[DFT-r2SCAN] Ca2Ag15In2 (R-3m): R(450 nm) = 74 %, R(550 nm) = 84 %, R(633 nm) = 87 %, R(650 nm) = 87 %
[DFT-r2SCAN] Ga2MgSc2 (#127): R(450 nm) = 48 %, R(550 nm) = 54 %, R(633 nm) = 55 %, R(650 nm) = 55 %
[DFT-r2SCAN] fluorite-type Ga2Pt (#225): R(450 nm) = 36 %, R(550 nm) = 74 %, R(633 nm) = 84 %, R(650 nm) = 85 %
[DFT-r2SCAN] In4PtNi (#123): R(450 nm) = 57 %, R(550 nm) = 49 %, R(633 nm) = 56 %, R(650 nm) = 58 %
[DFT-r2SCAN] GaTb (#63): R(450 nm) = 38 %, R(550 nm) = 44 %, R(633 nm) = 45 %, R(650 nm) = 46 %
[DFT-r2SCAN] Zn2Ni4La3 (#12): R(450 nm) = 55 %, R(550 nm) = 56 %, R(633 nm) = 55 %, R(650 nm) = 56 %
[DFT-r2SCAN] Rh2SbAs (#26): R(450 nm) = 47 %, R(550 nm) = 52 %, R(633 nm) = 51 %, R(650 nm) = 51 %
[DFT-r2SCAN] Zr6NiZn2 (P-62m): R(450 nm) = 59 %, R(550 nm) = 57 %, R(633 nm) = 57 %, R(650 nm) = 56 %
[DFT-r2SCAN] SrRhIrSi2 (I-4m2): R(450 nm) = 38 %, R(550 nm) = 42 %, R(633 nm) = 43 %, R(650 nm) = 45 %
[DFT-r2SCAN] Ir2Eu2GeC (#71): R(450 nm) = 33 %, R(550 nm) = 41 %, R(633 nm) = 46 %, R(650 nm) = 47 %
[DFT-r2SCAN] Ti3CP (#63): R(450 nm) = 44 %, R(550 nm) = 49 %, R(633 nm) = 52 %, R(650 nm) = 53 %
[DFT-r2SCAN] Ni6La12P (#204): R(450 nm) = 51 %, R(550 nm) = 53 %, R(633 nm) = 55 %, R(650 nm) = 56 %
[DFT-r2SCAN] W2Ru3Ga (P4/mmm): R(450 nm) = 58 %, R(550 nm) = 60 %, R(633 nm) = 60 %, R(650 nm) = 59 %
[DFT-r2SCAN] RhRu3Y4 (#47): R(450 nm) = 36 %, R(550 nm) = 44 %, R(633 nm) = 49 %, R(650 nm) = 50 %
[DFT-r2SCAN] Zr2SiSb3 (#115): R(450 nm) = 53 %, R(550 nm) = 57 %, R(633 nm) = 53 %, R(650 nm) = 51 %
[DFT-r2SCAN] ZnCuNi2 (#123): R(450 nm) = 55 %, R(550 nm) = 58 %, R(633 nm) = 61 %, R(650 nm) = 61 %